Relaxed structures from a DFT study of interstitial O near the interface of amorphous HfO2 on monolayer WSe2

They can include metastable forms and reference structures, such as a clean host or a free molecule. Learned potentials proposed many of the starting structures, and made any amorphous part.

A periodic cell (H8Hf50O105Se32W16), relaxed in r2SCAN+rVV10:
211
Lattice="13.1978 0 0 0 11.4296 0 0 0 20.1295" pbc="T T T"
Se 8.607 0.621 1.531
Se 6.924 3.475 1.504
Se 10.273 3.476 1.533
Se 5.227 6.343 1.528
Se 8.593 6.372 1.507
Se 6.947 9.231 1.543
Se 1.95 0.615 1.606
Se 5.257 0.648 1.575
Se 11.897 0.632 1.587
Se 3.584 3.448 1.578
Se 0.326 3.477 1.572
Se 11.897 6.342 1.554
Se 1.952 6.354 1.576
Se 0.324 9.206 1.58
Se 3.581 9.239 1.588
Se 10.258 9.218 1.56
W 6.934 5.396 3.147
W 8.6 2.537 3.172
W 11.877 2.534 3.246
W 5.279 2.557 3.217
W 0.313 5.386 3.237
W 3.592 5.374 3.207
W 10.234 5.39 3.189
W 11.879 8.24 3.236
W 5.267 8.273 3.178
W 8.59 8.265 3.196
W 6.945 11.13 3.209
W 10.236 11.114 3.235
W 1.955 2.518 3.264
W 1.968 8.253 3.252
W 0.319 11.095 3.277
W 3.619 11.116 3.262
Se 6.974 3.512 4.814
Se 5.273 6.34 4.785
Se 8.566 6.343 4.831
Se 1.974 0.617 4.943
Se 11.864 0.635 4.928
Se 5.309 0.665 4.901
Se 8.581 0.657 4.88
Se 0.308 3.496 4.923
Se 3.617 3.487 4.895
Se 10.207 3.501 4.873
Se 1.96 6.336 4.892
Se 11.853 6.332 4.899
Se 0.317 9.181 4.932
Se 3.646 9.191 4.907
Se 6.927 9.207 4.857
Se 10.22 9.2 4.896
H 5.53 6.933 6.934
O 5.536 3.485 7.248
H 2.676 5.437 7.378
H 8.438 6.958 7.421
H 0.366 0.292 7.586
O 3.41 5.998 7.67
O 1.088 2.034 7.751
O 11.068 2.516 7.83
O 5.907 6.613 7.766
O 0.029 10.83 7.779
O 8.405 7.651 8.094
Hf 6.047 1.852 8.154
O 2.663 9.299 8.17
O 6.725 11.082 8.263
O 0.016 4.987 8.48
O 0.939 7.623 8.532
O 4.303 0.841 8.56
Hf 12.828 3.106 8.601
O 5.89 9.924 8.605
O 8.005 1.565 8.684
Hf 5.042 4.842 8.661
O 11.888 8.576 8.951
Hf 2.516 1.858 9.098
O 3.274 3.738 9.055
O 10.717 6.257 9.12
Hf 2.837 7.361 9.129
Hf 0.565 9.594 9.159
Hf 3.89 10.285 9.329
Hf 10.075 2.105 9.404
Hf 6.631 7.819 9.352
Hf 10.021 8.114 9.419
Hf 12.753 6.587 9.602
O 4.629 8.314 9.602
O 5.902 3.098 9.725
O 8.891 3.824 9.692
O 9.954 11.296 9.714
O 2.08 11.399 9.795
O 8.236 9.175 9.933
Hf 7.984 11.239 9.908
O 6.422 5.857 9.989
O 11.893 1.344 10.239
O 0.966 2.894 10.214
O 11.422 3.637 10.339
O 3.969 5.818 10.251
O 1.627 6.227 10.597
O 2.227 9.06 10.613
Hf 10.047 5.164 10.794
Hf 7.455 3.219 11.026
Hf 2.512 4.319 10.984
O 9.082 7.001 11.04
O 13.08 10.573 10.985
O 3.243 2.143 11.131
O 8.501 1.416 11.216
O 13.146 8.043 11.181
O 10.561 9.051 11.272
O 4.258 10.767 11.366
Hf 11.221 11.143 11.368
O 11.767 6.015 11.478
O 6.435 7.943 11.527
O 7.059 10.565 11.632
Hf 12.742 2.669 11.806
Hf 5.291 6.1 11.808
Hf 1.739 10.989 11.854
Hf 1.729 7.752 12.148
Hf 8.498 8.759 12.115
O 9.062 4.126 12.249
O 6.319 1.94 12.313
O 6.586 4.582 12.308
O 0.989 4.237 12.368
O 3.93 4.59 12.395
O 3.842 7.791 12.422
Hf 4.413 1.317 12.472
Hf 5.288 9.39 12.571
O 0.792 1.235 12.669
O 11.273 1.312 12.678
Hf 11.716 7.699 12.667
O 9.371 10.672 12.908
Hf 7.667 0.517 13.162
O 1.429 9.492 13.178
O 11.856 3.73 13.333
O 2.978 0.18 13.385
O 0.437 7.155 13.621
O 9.776 8.136 13.612
O 5.621 11.306 13.61
O 7.157 8.968 13.698
O 11.967 9.543 13.718
O 8.527 2.222 13.938
Hf 7.857 4.232 13.927
O 3.695 2.485 14.03
O 5.272 6.295 13.997
Hf 0.081 5.073 14.097
O 8.022 6.239 14.083
O 11.443 6.22 14.146
Hf 10.541 2.439 14.208
Hf 4.21 4.403 14.436
Hf 1.88 1.526 14.491
O 2.626 5.683 14.485
O 4.811 9.011 14.587
O 0.733 3.152 14.832
Hf 10.27 10.001 14.82
O 6.179 3.864 14.982
Hf 6.641 7.535 15.042
Hf 0.361 9.354 15.115
O 7.683 11.354 15.149
O 10.396 0.628 15.171
O 9.614 4.294 15.151
Hf 9.773 6.511 15.181
Hf 3.502 7.349 15.206
O 1.194 11.257 15.462
Hf 5.608 10.743 15.554
O 2.193 8.72 15.788
O 10.224 8.326 16.037
O 11.494 2.628 16.076
O 13.147 5.181 16.11
O 11.953 10.229 16.149
O 5.187 7.091 16.348
O 7.939 6.895 16.43
O 2.288 2.087 16.497
O 4.184 4.048 16.546
O 6.032 1.169 16.624
O 6.614 9.348 16.603
O 13.111 7.903 16.664
O 3.997 11.093 16.807
O 8.09 2.902 16.86
Hf 0.225 3.241 16.885
Hf 8.246 0.812 16.954
Hf 6.146 3.38 17.002
O 2.941 6.575 17.006
O 9.561 10.657 17.044
Hf 11.395 0.602 17.067
O 10.153 5.861 17.14
Hf 10.084 3.748 17.25
Hf 1.908 0.147 17.42
O 0.062 1.204 17.593
Hf 12.399 6.189 17.823
Hf 1.716 8.007 17.808
O 9.939 1.695 17.935
Hf 10.627 9.002 17.898
O 6.445 5.127 17.984
Hf 3.178 3.127 18.099
O 11.894 4.152 18.127
Hf 4.71 6.428 18.159
Hf 8.126 6.408 18.298
O 1.376 9.942 18.315
Hf 5.039 0.521 18.416
O 1.385 3.774 18.379
O 7.263 0.046 18.529
O 5.206 2.596 18.631
Hf 6.974 9.411 18.56
O 8.799 8.398 18.66
O 3.088 1.135 18.805
O 0.809 6.614 18.849
O 11.575 10.661 18.76
O 8.969 4.562 18.925
O 6.408 7.465 18.879
O 11.365 7.522 18.874
O 3.625 8.04 18.902
H 12.493 10.531 19.049
O 3.583 4.985 19.142
H 4.111 8.875 19.145
H 2.664 5.311 19.242
O 5.191 10.101 19.173
H 8.418 3.962 19.446

A periodic cell (H8Hf50O105Se32W16), relaxed in r2SCAN+rVV10:
211
Lattice="13.1978 0 0 0 11.4296 0 0 0 20.1295" pbc="T T T"
Se 8.663 0.628 1.533
Se 6.967 3.468 1.539
Se 10.317 3.47 1.547
Se 5.274 6.319 1.538
Se 8.641 6.345 1.508
Se 2.003 0.611 1.626
Se 11.945 0.624 1.596
Se 5.291 0.653 1.587
Se 3.634 3.447 1.601
Se 0.375 3.473 1.581
Se 2.008 6.348 1.6
Se 11.946 6.335 1.573
Se 0.375 9.198 1.592
Se 3.616 9.245 1.596
Se 6.993 9.223 1.602
Se 10.319 9.214 1.555
W 5.316 2.547 3.247
W 8.654 2.528 3.196
W 3.651 5.367 3.236
W 6.984 5.399 3.173
W 10.273 5.382 3.204
W 5.258 8.232 3.191
W 8.696 8.217 3.201
W 11.929 8.241 3.248
W 10.279 11.105 3.243
W 6.996 11.189 3.22
W 2 2.518 3.279
W 11.926 2.531 3.255
W 0.362 5.377 3.251
W 2.016 8.256 3.271
W 0.367 11.087 3.288
W 3.672 11.109 3.288
Se 6.978 9.193 4.712
Se 7.019 3.509 4.842
Se 5.325 6.329 4.835
Se 11.91 0.63 4.935
Se 5.355 0.663 4.938
Se 8.644 0.656 4.906
Se 0.352 3.491 4.936
Se 3.653 3.481 4.92
Se 10.262 3.497 4.891
Se 2.004 6.331 4.907
Se 8.621 6.323 4.867
Se 11.901 6.327 4.911
Se 0.363 9.178 4.948
Se 3.683 9.186 4.937
Se 10.279 9.196 4.916
Se 2.014 0.616 4.96
O 6.96 9.15 6.394
H 5.747 6.846 7.084
H 8.039 8.181 7.229
O 5.469 3.456 7.256
H 2.706 5.638 7.344
H 0.388 0.376 7.538
O 3.484 6.089 7.7
O 0.151 10.873 7.689
O 0.96 2.1 7.761
O 11.007 2.513 7.82
O 6.043 6.41 7.894
O 8.443 7.691 7.993
Hf 5.975 1.747 8.107
O 2.853 9.395 8.179
O 4.034 0.981 8.253
O 7.983 1.375 8.455
O 13.143 5.064 8.479
O 1.062 7.697 8.549
Hf 12.715 3.191 8.62
Hf 4.997 4.743 8.701
O 11.953 8.662 8.902
O 10.727 6.397 9.044
O 6.031 11.184 8.986
Hf 2.414 1.906 9.075
O 3.183 3.811 9.12
Hf 3.012 7.548 9.132
Hf 0.662 9.674 9.107
Hf 10.022 8.257 9.285
Hf 4.088 10.497 9.284
Hf 9.954 2.029 9.351
O 5.01 8.549 9.401
Hf 6.868 7.491 9.473
O 8.794 3.753 9.603
Hf 12.762 6.71 9.565
O 5.816 2.929 9.705
O 9.892 11.244 9.713
O 2.108 11.412 9.783
O 8.138 9.23 9.892
Hf 7.823 11.246 9.887
O 6.497 5.505 10.149
O 0.863 2.942 10.232
O 4.062 6.023 10.227
O 11.78 1.352 10.277
O 11.327 3.658 10.318
Hf 9.944 5.194 10.593
O 1.637 6.262 10.611
O 2.26 9.056 10.617
O 8.797 7.029 10.681
O 13.076 10.592 10.923
Hf 7.319 3.337 11.01
Hf 2.386 4.386 10.992
O 8.386 1.462 11.098
O 3.191 2.117 11.111
O 13.127 8.042 11.197
O 10.501 8.984 11.209
Hf 11.18 11.113 11.34
O 11.588 6.073 11.415
O 4.259 10.783 11.361
O 6.415 7.844 11.591
O 7.05 10.517 11.691
Hf 12.658 2.662 11.809
Hf 1.727 11.015 11.825
Hf 5.24 6.077 11.885
O 8.881 4.344 12.118
Hf 1.723 7.758 12.135
Hf 8.453 8.763 12.06
O 6.29 1.933 12.301
Hf 4.39 1.308 12.431
O 0.897 4.256 12.384
O 3.779 4.675 12.394
O 3.827 7.811 12.438
O 6.365 4.47 12.495
Hf 5.28 9.379 12.582
O 11.266 1.248 12.739
O 0.773 1.259 12.656
Hf 11.698 7.668 12.656
O 9.369 10.674 12.87
Hf 7.637 0.534 13.122
O 1.374 9.519 13.163
O 11.802 3.719 13.348
O 2.955 0.18 13.369
O 9.742 8.05 13.495
O 0.445 7.126 13.618
O 5.603 11.311 13.616
O 7.15 8.953 13.707
O 11.907 9.546 13.665
O 8.564 2.256 13.801
Hf 7.853 4.229 13.923
O 3.688 2.487 13.997
Hf 0.053 5.064 14.135
O 7.984 6.231 14.088
O 5.224 6.31 14.057
Hf 10.542 2.409 14.246
O 11.453 6.207 14.162
Hf 4.264 4.373 14.435
Hf 1.875 1.538 14.469
O 2.66 5.615 14.588
O 4.791 9.007 14.61
O 0.703 3.145 14.846
Hf 10.226 10.044 14.777
O 6.231 3.88 15.059
O 9.613 4.269 15.138
Hf 6.637 7.538 15.069
Hf 0.336 9.407 15.053
O 7.709 11.35 15.107
Hf 9.755 6.5 15.15
O 10.23 0.659 15.295
Hf 3.491 7.304 15.259
O 1.214 11.248 15.448
Hf 5.63 10.736 15.546
O 2.058 8.61 15.788
O 10.16 8.358 15.932
O 11.928 10.308 16.036
O 11.513 2.603 16.099
O 13.158 5.199 16.163
O 7.946 6.85 16.43
O 5.191 7.114 16.402
O 2.293 2.082 16.486
O 4.219 3.997 16.537
O 6.068 1.141 16.624
O 6.676 9.345 16.58
O 12.889 8.02 16.834
O 4.015 11.067 16.805
Hf 8.312 0.782 16.925
O 8.131 2.867 16.862
Hf 0.246 3.229 16.903
Hf 11.404 0.585 17.136
Hf 6.194 3.392 17.055
O 10.2 5.849 17.099
O 2.949 6.59 17.08
O 9.612 10.608 17.161
Hf 10.097 3.732 17.253
Hf 1.946 0.149 17.411
O 0.088 1.194 17.605
Hf 1.684 8.014 17.839
Hf 10.817 8.915 17.785
Hf 12.375 6.133 17.91
O 9.969 1.693 17.988
O 6.455 5.136 18.034
Hf 3.216 3.117 18.092
O 11.901 4.107 18.169
Hf 4.743 6.475 18.22
Hf 8.175 6.43 18.307
O 1.392 9.957 18.331
Hf 5.087 0.499 18.407
O 1.422 3.772 18.382
O 7.313 0.056 18.524
Hf 7.094 9.428 18.525
O 8.876 8.37 18.596
O 5.236 2.575 18.652
O 11.735 10.557 18.71
O 3.121 1.124 18.793
O 9.005 4.568 18.921
O 0.807 6.621 18.89
O 11.283 7.426 18.942
O 6.465 7.497 18.901
O 3.615 8.086 18.927
H 12.678 10.435 18.931
O 3.63 4.974 19.146
H 4.123 8.917 19.145
H 2.707 5.291 19.233
O 5.277 10.09 19.164
H 8.462 3.974 19.457

A periodic cell (H8Hf50O105Se32W16, charge +1, net moment 1 μB), relaxed in r2SCAN+rVV10:
211
Lattice="13.1978 0 0 0 11.4296 0 0 0 20.1295" pbc="T T T"
Se 8.595 0.609 1.541
Se 5.218 6.287 1.548
Se 1.941 0.595 1.627
Se 5.224 0.632 1.599
Se 11.873 0.598 1.608
Se 0.316 3.433 1.58
Se 3.581 3.435 1.614
Se 6.903 3.449 1.573
Se 10.245 3.443 1.562
Se 1.95 6.314 1.61
Se 8.578 6.321 1.561
Se 11.879 6.31 1.579
Se 0.306 9.168 1.589
Se 3.559 9.216 1.579
Se 10.237 9.181 1.561
Se 6.923 9.184 1.658
W 8.592 2.495 3.227
W 10.23 5.343 3.23
W 6.898 5.379 3.215
W 5.148 8.175 3.212
W 6.928 11.194 3.234
W 1.948 2.501 3.296
W 5.245 2.521 3.271
W 11.857 2.512 3.269
W 0.29 5.329 3.253
W 3.608 5.347 3.26
W 1.962 8.246 3.27
W 8.659 8.192 3.257
W 11.85 8.224 3.255
W 0.306 11.052 3.291
W 3.598 11.071 3.294
W 10.204 11.071 3.259
Se 6.854 9.187 4.688
Se 5.272 0.632 4.947
Se 8.582 0.625 4.936
Se 11.851 0.603 4.943
Se 6.944 3.474 4.879
Se 10.205 3.461 4.923
Se 1.924 6.306 4.895
Se 5.259 6.301 4.904
Se 8.57 6.273 4.887
Se 11.854 6.306 4.926
Se 1.944 0.589 4.97
Se 0.291 3.458 4.953
Se 3.599 3.463 4.958
Se 0.3 9.153 4.956
Se 3.595 9.16 4.962
Se 10.241 9.185 4.952
O 6.543 9.326 6.367
H 8.866 7.454 6.955
H 2.738 5.856 7.144
O 3.494 6.312 7.541
H 0.275 0.382 7.615
O 5.675 3.449 7.63
O 0.985 2.131 7.733
O 8.658 8.057 7.678
O 10.989 2.504 7.81
O 13.126 10.916 7.765
H 7.186 6.178 7.968
O 6.327 6.617 8.039
Hf 6.03 1.605 8.147
O 4.038 0.957 8.21
O 2.541 9.551 8.156
Hf 6.646 8.722 8.319
O 8.049 1.293 8.365
O 13.088 5.041 8.417
O 0.928 7.686 8.485
Hf 12.689 3.17 8.62
Hf 4.888 5.011 8.61
O 6.131 10.794 8.654
O 11.841 8.595 8.902
Hf 2.446 2.01 9.046
O 10.611 6.318 8.984
O 4.758 8.654 8.99
O 3.185 3.951 9.053
Hf 2.868 7.632 9.06
Hf 0.494 9.651 9.123
Hf 3.921 10.555 9.213
Hf 9.909 2.034 9.355
Hf 9.937 8.181 9.357
Hf 12.676 6.661 9.529
O 8.724 3.73 9.614
O 8.047 9.239 9.714
O 9.807 11.255 9.76
O 2.113 0.14 9.851
Hf 7.779 11.339 9.941
O 6.048 1.746 10.081
O 4.179 6.346 10.069
O 0.864 2.927 10.212
O 6.097 4.761 10.18
O 11.714 1.372 10.296
O 11.327 3.684 10.304
O 1.698 6.284 10.539
Hf 9.9 5.168 10.615
O 2.223 9.129 10.565
O 8.946 7.019 10.872
O 12.989 10.615 10.925
Hf 2.363 4.371 11.021
O 3.299 2.33 11.054
Hf 7.223 3.286 11.062
O 13.123 8.056 11.126
O 8.479 1.463 11.174
O 10.453 9.048 11.218
O 4.443 10.778 11.213
O 11.603 6.085 11.352
Hf 11.083 11.139 11.383
O 6.381 7.892 11.631
O 7.149 10.514 11.709
Hf 12.623 2.67 11.8
Hf 5.313 6.129 11.751
Hf 1.622 11.051 11.809
O 8.837 4.243 12.104
Hf 1.735 7.767 12.085
Hf 8.41 8.691 12.068
Hf 4.524 1.3 12.236
O 3.773 4.852 12.311
O 0.884 4.263 12.365
O 3.784 7.884 12.433
O 0.79 1.311 12.637
O 6.386 2.047 12.594
O 6.355 4.543 12.604
Hf 11.69 7.682 12.616
Hf 5.288 9.37 12.584
O 11.33 1.252 12.793
O 9.445 10.716 12.934
O 1.372 9.532 13.136
O 3.018 0.248 13.17
Hf 7.711 0.538 13.179
O 11.794 3.743 13.336
O 0.48 7.073 13.53
O 9.759 8.097 13.529
O 5.639 11.305 13.586
O 7.185 8.977 13.743
O 11.95 9.519 13.666
O 8.659 2.23 13.913
O 3.776 2.531 13.852
Hf 7.913 4.196 13.936
O 5.26 6.384 13.986
Hf 0.047 5.072 14.123
O 8.056 6.219 14.077
O 11.466 6.232 14.125
Hf 10.61 2.394 14.303
Hf 4.417 4.396 14.313
Hf 1.993 1.609 14.385
O 2.775 5.558 14.599
O 4.808 9.015 14.624
O 0.738 3.146 14.817
Hf 10.283 10.028 14.784
Hf 6.672 7.512 15.032
Hf 0.402 9.473 15.012
O 6.323 3.935 15.112
O 7.761 11.322 15.144
O 9.676 4.281 15.179
Hf 9.793 6.506 15.168
Hf 3.532 7.279 15.223
O 10.26 0.646 15.376
O 1.33 11.279 15.362
Hf 5.688 10.724 15.513
O 2.042 8.555 15.752
O 10.208 8.358 15.966
O 12.003 10.33 16.027
O 11.567 2.598 16.141
O 13.162 5.201 16.155
O 2.368 2.09 16.425
O 7.977 6.841 16.423
O 5.233 7.066 16.371
O 4.299 3.987 16.503
O 6.127 1.148 16.621
O 6.7 9.323 16.582
O 4.078 11.059 16.783
Hf 8.385 0.777 16.942
O 8.196 2.86 16.92
Hf 0.3 3.23 16.874
O 12.879 8.006 16.91
Hf 6.248 3.381 17.065
O 10.227 5.862 17.145
O 2.984 6.597 17.074
Hf 11.463 0.569 17.179
Hf 2.012 0.159 17.348
Hf 10.15 3.732 17.286
O 9.682 10.597 17.26
O 0.167 1.189 17.578
Hf 1.71 8.002 17.818
Hf 10.881 8.893 17.814
Hf 12.41 6.132 17.943
O 10.04 1.695 18.041
Hf 3.279 3.119 18.032
O 6.5 5.122 18.072
O 11.956 4.106 18.197
Hf 4.78 6.462 18.19
Hf 8.212 6.419 18.29
O 1.449 9.962 18.278
Hf 5.136 0.49 18.375
O 1.483 3.764 18.352
O 7.356 0.042 18.528
Hf 7.133 9.412 18.497
O 8.906 8.348 18.634
O 5.273 2.559 18.669
O 11.861 10.518 18.726
O 3.162 1.122 18.755
H 12.825 10.378 18.838
O 0.858 6.613 18.916
O 6.487 7.49 18.913
O 3.652 8.071 18.942
O 9.046 4.569 18.971
O 11.319 7.409 19.018
O 3.672 4.963 19.148
H 4.168 8.902 19.133
H 2.743 5.273 19.186
O 5.328 10.099 19.204
H 8.432 3.959 19.399

A periodic cell (H8Hf50O105Se32W16, charge -1, net moment 1 μB), relaxed in r2SCAN+rVV10:
211
Lattice="13.1978 0 0 0 11.4296 0 0 0 20.1295" pbc="T T T"
Se 8.706 0.584 1.539
Se 7.026 3.425 1.545
Se 10.369 3.416 1.531
Se 5.349 6.29 1.546
Se 8.695 6.302 1.507
Se 12.014 6.285 1.535
Se 7.054 9.183 1.549
Se 10.379 9.173 1.524
Se 2.08 0.577 1.613
Se 5.365 0.606 1.599
Se 12.009 0.586 1.569
Se 0.451 3.42 1.561
Se 3.713 3.412 1.605
Se 2.088 6.3 1.585
Se 0.448 9.166 1.557
Se 3.708 9.2 1.595
W 8.708 2.489 3.201
W 11.992 2.486 3.234
W 0.42 5.327 3.221
W 3.736 5.333 3.237
W 10.355 5.332 3.177
W 7.035 5.351 3.182
W 2.079 8.22 3.241
W 5.373 8.211 3.199
W 8.735 8.203 3.162
W 12.002 8.194 3.206
W 7.053 11.087 3.225
W 10.349 11.065 3.22
W 2.072 2.478 3.277
W 5.387 2.506 3.255
W 0.432 11.051 3.263
W 3.734 11.066 3.284
Se 8.703 6.289 4.823
Se 7.037 9.148 4.81
Se 5.42 0.606 4.932
Se 8.711 0.597 4.891
Se 11.975 0.589 4.913
Se 3.728 3.446 4.931
Se 0.412 3.451 4.917
Se 7.076 3.463 4.867
Se 10.334 3.455 4.875
Se 2.053 6.293 4.861
Se 5.405 6.302 4.864
Se 11.97 6.291 4.88
Se 0.423 9.141 4.919
Se 3.738 9.133 4.914
Se 10.355 9.151 4.869
Se 2.071 0.571 4.952
O 6.181 9.361 6.607
H 2.918 6.099 6.878
H 8.782 7.561 6.914
H 0.236 0.384 7.604
O 3.538 6.367 7.576
O 0.936 2.121 7.75
O 5.652 3.43 7.655
O 8.587 8.105 7.689
O 10.942 2.501 7.832
O 13.091 10.924 7.794
H 7.178 6.172 8.072
O 6.306 6.587 8.114
O 3.99 0.949 8.226
Hf 5.981 1.579 8.163
O 2.508 9.535 8.183
O 8.001 1.279 8.4
O 13.031 5.038 8.45
Hf 6.553 8.703 8.382
O 0.884 7.689 8.502
Hf 12.647 3.162 8.626
Hf 4.861 4.997 8.598
O 6.053 10.814 8.816
O 11.798 8.602 8.916
Hf 2.403 2.002 9.05
O 10.562 6.321 8.992
O 3.152 3.93 9.053
Hf 2.822 7.617 9.083
Hf 0.463 9.657 9.134
O 4.687 8.643 9.159
Hf 3.875 10.547 9.249
Hf 9.89 8.19 9.348
Hf 9.876 2.034 9.375
Hf 12.63 6.667 9.539
O 8.677 3.727 9.628
O 8.05 9.262 9.767
O 9.791 11.279 9.779
O 2.059 0.139 9.862
Hf 7.746 11.334 9.967
O 5.983 1.788 10.103
O 4.082 6.269 10.1
O 0.831 2.946 10.218
O 6.058 4.77 10.191
O 11.708 1.377 10.296
O 11.273 3.676 10.321
Hf 9.855 5.17 10.62
O 1.627 6.294 10.556
O 2.162 9.138 10.596
O 8.902 7.019 10.878
O 12.961 10.613 10.947
Hf 2.345 4.391 11.004
O 3.247 2.323 11.073
Hf 7.171 3.285 11.065
O 13.069 8.059 11.148
O 8.427 1.461 11.205
O 10.422 9.045 11.225
O 4.348 10.787 11.267
O 11.558 6.082 11.362
Hf 11.061 11.139 11.386
O 6.334 7.888 11.636
O 7.076 10.52 11.732
Hf 12.602 2.674 11.8
Hf 5.268 6.122 11.754
Hf 1.603 11.041 11.824
O 8.803 4.243 12.116
Hf 1.683 7.775 12.104
Hf 8.363 8.699 12.054
Hf 4.477 1.308 12.257
O 3.739 4.834 12.328
O 0.86 4.276 12.362
O 3.737 7.877 12.444
O 0.754 1.309 12.642
O 6.34 2.058 12.621
O 6.319 4.549 12.609
Hf 11.636 7.688 12.618
Hf 5.244 9.371 12.594
O 11.29 1.258 12.786
O 9.399 10.717 12.929
O 2.974 0.252 13.207
Hf 7.663 0.542 13.187
O 1.33 9.532 13.159
O 11.761 3.746 13.332
O 9.709 8.101 13.529
O 0.434 7.087 13.558
O 5.595 11.309 13.609
O 7.145 8.974 13.745
O 11.905 9.518 13.68
O 8.618 2.229 13.927
O 3.733 2.531 13.871
Hf 7.874 4.193 13.939
O 5.223 6.385 13.993
Hf 0.01 5.074 14.112
O 8.014 6.216 14.083
O 11.421 6.23 14.121
Hf 10.573 2.399 14.296
Hf 4.376 4.395 14.323
Hf 1.945 1.604 14.396
O 2.734 5.56 14.601
O 4.774 9.014 14.632
O 0.697 3.151 14.809
Hf 10.23 10.031 14.784
Hf 6.641 7.514 15.042
Hf 0.351 9.448 15.039
O 6.283 3.94 15.116
O 7.734 11.318 15.149
O 9.641 4.282 15.173
Hf 9.752 6.506 15.168
Hf 3.504 7.278 15.224
O 10.238 0.648 15.36
O 1.272 11.277 15.374
Hf 5.655 10.719 15.53
O 2.031 8.569 15.751
O 10.17 8.358 15.963
O 11.952 10.323 16.038
O 11.533 2.601 16.129
O 13.131 5.205 16.14
O 2.32 2.099 16.426
O 7.946 6.833 16.429
O 5.202 7.064 16.375
O 4.261 3.981 16.501
O 6.094 1.147 16.623
O 6.677 9.323 16.591
O 4.037 11.073 16.778
Hf 8.343 0.784 16.947
O 8.159 2.864 16.905
Hf 0.267 3.234 16.867
O 12.871 8.014 16.864
Hf 6.216 3.394 17.073
O 10.201 5.86 17.131
O 2.956 6.593 17.071
Hf 11.428 0.577 17.17
O 9.638 10.607 17.245
Hf 1.977 0.164 17.347
Hf 10.116 3.738 17.278
O 0.126 1.2 17.578
Hf 1.692 8.01 17.814
Hf 10.838 8.907 17.808
Hf 12.387 6.137 17.922
O 10.003 1.7 18.027
Hf 3.244 3.129 18.038
O 6.466 5.131 18.07
O 11.928 4.111 18.178
Hf 4.75 6.475 18.201
O 1.45 3.789 18.334
Hf 8.183 6.424 18.305
O 1.409 9.97 18.264
Hf 5.102 0.502 18.384
O 7.321 0.057 18.534
Hf 7.105 9.424 18.523
O 8.884 8.353 18.613
O 3.13 1.135 18.745
O 5.241 2.572 18.663
O 11.814 10.534 18.716
O 9.021 4.567 18.946
O 0.829 6.621 18.891
O 6.463 7.498 18.895
O 3.621 8.091 18.912
H 12.772 10.398 18.862
O 11.299 7.418 18.979
O 3.647 4.968 19.138
H 4.133 8.923 19.122
H 2.722 5.281 19.208
O 5.281 10.096 19.153
H 8.457 3.968 19.453
